RhSn$_2$ (I4/mcm)
functional: DFT-r2SCAN
density: 9.56 g/cm³
energy above competing phases: 51 meV/atom
cohesive energy: 4.34 eV/atom
states at Fermi level: 0.39 per eV per atom
experiment: RhSn2 (CoGe2 type): density 9.39 g/cm³ (low-temperature form)

CsICl2 (R-3m), temperature: 300, bands: hse06, carriers: holes, doping: 19
functional: AMSET (r2SCAN's bands fitted to HSE06's, with spin-orbit coupling)
share of polar phonons in the pure crystal's scattering of holes at 300 K: 90 %
rate at which polar phonons scatter holes in the pure crystal at 300 K: 564.5 per ps
conductivity with 10¹⁹ holes per cm³ at 300 K by AMSET: 4 S/cm
Seebeck coefficient with 10¹⁹ holes per cm³ at 300 K by AMSET: 444 μV/K

CH$_3$NH$_3$F (R3m)
functional: DFT-HSE06
calculated least direct gap: 8.46 eV

Mo2NiB2 (Immm)
functional: DFT-r2SCAN
net magnetic moment: 0.00 μB per atom

CFO$_3$Rb$_3$ (R-3c)
functional: DFT-r2SCAN
net magnetic moment: 0.00 μB per atom

CaCuFSb (P4/nmm)
functional: DFT-PBEsol
phonon-limited resistivity at 300 K along the best direction: 23.53 μΩ cm
ratio of the highest to the lowest resistivity by direction: 174.06
phonon-limited resistivity at 77 K by Ziman's formula: 7.82 μΩ cm
rise of the phonon-limited resistivity with temperature at 300 K: 0.34 % per K
Drude lifetime of the electrons at 300 K: 7.6 fs
plasma energy in PBEsol: 4.27 eV

KLaNb$_4$O$_{12}$ (Amm2)
functional: DFT-r2SCAN
volume: 13.8 Å³ per atom

ClH (P2$_1$3)
functional: r2SCAN+rVV10
field gradient Vzz at Cl: 30.23 10²¹ V/m²
asymmetry η of the gradient at Cl: 0.00
quadrupole resonance frequency of ³⁵Cl: 29.86 MHz
quadrupole coupling of ³⁵Cl: 59.72 MHz

Br$_2$CY$_2$ (P-3m1)
functional: PBEsol's harmonic phonons
signed zero-point shift of the gap at a fixed lattice: -121 meV
shift of the gap at 300 K at a fixed lattice: -148 meV

AuTiTe$_5$ (Cmcm)
functional: r2SCAN+rVV10
formation energy: -0.36 eV per atom

Bi$_6$BrNi (Cm)
functional: r2SCAN+rVV10
density: 9.18 g/cm³
energy above competing phases: 38 meV/atom
cohesive energy: 2.81 eV/atom
states at Fermi level: 0.29 per eV per atom

PbTiF6 (F-43m)
functional: DFT-r2SCAN
density: 5.05 g/cm³
energy above competing phases: 93 meV/atom
cohesive energy: 4.79 eV/atom

InSn$_8$ (Imma)
functional: r2SCAN+rVV10
formation energy: 0.08 eV per atom

BeCl$_3$Hg (C2/m)
functional: r2SCAN+rVV10
net magnetic moment: 0.00 μB per atom

Ge$_4$K$_2$Lu$_3$Zn$_6$ (P-3m1)
functional: DFT-r2SCAN
energy above competing phases: 40 meV/atom
states at Fermi level: 0.30 per eV per atom

Br$_4$K$_2$Mg (I4/mmm)
functional: r2SCAN+rVV10
static dielectric constant: 10.6